{"formula": "Si-decorated Σ19 (331)[1-10] symmetric tilt GB in face-centred cubic Al", "case": "substituting for Al, 5.75 solute atoms per nm²", "xc": "r²SCAN", "min. Si-Al interatomic distance, d_min [angstrom]": 2.48, "minimum Si-Si distance [angstrom]": 2.82, "extra boundary-normal displacement of the grains compared with the clean boundary (positive = expansion) [angstrom]": -0.20}